compound; symmetry; method; remark; highest-frequency Γ mode without LO–TO splitting [cm⁻¹]
MnFe2Co; Cmmm; MEAM (force field); without LO-TO splitting; 295
Ta2NbTe6; C2/m; GGA-PBEsol; without LO-TO splitting; 247
GaAlS3; Cc; GGA-PBEsol; without LO-TO splitting; 493
TiNbGe2; Cmmm; MACE-MPA-0 (machine-learned potential); without LO-TO splitting; 254